Computed values

SevenNet-l3i5 (machine-learned potential) run on GaInCr2O8 (#164) (remark: without LO-TO splitting) finished: top zone-centre optical mode = 989 cm-1
SevenNet-l3i5 (machine-learned potential) run on W2Mo5 (#139) finished: single-crystal elastic constant C44 = 43.54 GPa, Poisson's ratio (Hill) = 0.409, polycrystalline longitudinal elastic wave velocity vl = 5.304 km/s, transverse elastic wave velocity in the polycrystal = 2.084 km/s, Debye temperature from elastic constants = 279.2 K
r2SCAN run on Sc5Ag4Al (#123) finished: single-crystal elastic constant C44 = 53.69 GPa, Poisson's ratio (Hill) = 0.313, polycrystalline longitudinal elastic wave velocity vl = 4.890 km/s, transverse elastic wave velocity in the polycrystal = 2.552 km/s, Debye temperature from elastic constants = 314.0 K
HSE06 run on VMoFe2As4 (#6) finished: volume per atom = 15.6 A^3/atom
PBEsol run on InAl5NSb5 (#156) finished: calculated energy gap = 0.00 eV
r2SCAN run on FeCo2B4 (#71) finished: volume per atom = 7.6 A^3/atom
PET-OMat-S (machine-learned potential) run on ScPdNS (#123) finished: enthalpy of formation = -0.77 eV per atom
PBEsol run on NiIrPt (#74), at 4.5 GPa finished: volume per atom = 13.4 A^3/atom
PBEsol run on MgMnZn2N (#123) (remark: not the ground state) finished: volume per atom = 13.7 A^3/atom
PBEsol run on LiAgPbN2 (#115) finished: volume per atom = 14.8 A^3/atom
PET-OMat-S (machine-learned potential) run on Ta2Ir (I4/mmm) finished: single-crystal elastic constant C44 = 47.43 GPa, Poisson's ratio (Hill) = 0.425, polycrystalline longitudinal elastic wave velocity vl = 3.830 km/s, transverse elastic wave velocity in the polycrystal = 1.382 km/s, Debye temperature from elastic constants = 181.6 K
r2SCAN run on Ti2ZrTaW4Si4 (Amm2) finished: density = 11.04 g/cc, mean nearest-neighbour (NN) spacing = 2.556 Å, lattice parameter along the a axis = 8.685 Å, unit-cell parameter b = 5.015 Å, c lattice constant = 8.392 Å, Ti-site bond length averaged over the 15 nearest neighbours = 2.965 Å